DFT results

r2SCAN gives a neutral Mo monovacancy (v_Mo) (site 2 of 3) in V3Mo5N8 in #164 (32-atom simulation cell, with respect to the elemental phases) a formation enthalpy of 1.05 eV. LDA predicts that neutral Te on the Sc site (Te_Sc) (next to 1 As, 2 Ge and 3 Te) in Sc6GeAs2Te3 in #2 (36-atom simulation cell, with respect to the elemental phases) (remark: doubtful: it includes the strain energy of another functional's geometry) has a formation enthalpy of 3.08 eV. HSE06 gives a neutral Ge vacancy in RhAl6Ge2 in P31m (54-atom cell, from the pure elements) (remark: doubtful: it includes the strain energy of another functional's geometry) a formation enthalpy of 1.30 eV. r2SCAN predicts that a neutral Mo monovacancy (V_Mo) (site 3 of 4) in MoO3 in #1 (Mo-rich case, periodic cell with 32 atoms) (remark: doubtful: it includes the strain energy of another functional's geometry) has a formation enthalpy of 12.44 eV.